First-principles data

- intermetallic Ni3PdSn3 (#8): MACE-MPA-0 (machine-learned potential) bulk modulus 102 GPa
- MgBeHg2Te4 (P3m1): PET-MAD-S 1.6 (machine-learned potential) bulk modulus 41 GPa
- intermetallic BaAgCu2 (#166): PET-OMat-S (machine-learned potential) bulk modulus 41 GPa
- HNaSe (#11): PET-MAD-S 1.6 (machine-learned potential) bulk modulus 20 GPa
- IrPd3 (Pm-3m), on the lattice of IrRh3: PET-OMat-S (machine-learned potential) bulk modulus 276 GPa
- NbVSe4 (niobium vanadium selenide) (#6), with the lattice vectors of NbMoSe4: r²SCAN+D3(BJ) bulk modulus 49 GPa
- YFeC2 (yttrium iron carbide) (#129): DFT-PBEsol bulk modulus 196 GPa
- MnFe3B4 (manganese iron boride) (#25): DFT-PBEsol bulk modulus 299 GPa